Computed values

According to r2SCAN+U, Tl2MnO4 [Fd-3m] has a net magnetic moment of 0.00 μB per atom.
At the DFT-r2SCAN level, La1 Na1 O4 Tc1 [#39] shows a volume of 13.3 Å³ per atom.
According to DFT-HSE06, La1 Li1 O6 Ti2 [#155] has a net magnetic moment of 0.00 μB per atom.
According to DD-r2SCANH, Be1 O8 Si1 V2 [#81] has a theoretical band gap of 6.99 eV.
According to DFT-r2SCAN, Fe1 Mn4 Rh1 [#65] (remark: the magnetic order is undecided) has a largest atomic moment of 3.76 μB, a magnetisation of 0.00 T, a size of the spin polarisation at Fermi level of 0.0 % and a lead of parallel spins over the best other order of -272 meV per magnetic atom.
According to DFT-r2SCAN, Pd5 Se1 Zn1 [#123] has a shear modulus of 52 GPa and a Young's modulus of 140 GPa.
At the DFT-r2SCAN level, GdPt [Cmcm] shows a theoretical band gap of 0.00 eV.
According to PBEsol against the same structure, Ca1 Cu2 S2 [#141] (compare: structure) has an energy in PBEsol above the lower structure in its try's report of 92 meV per atom.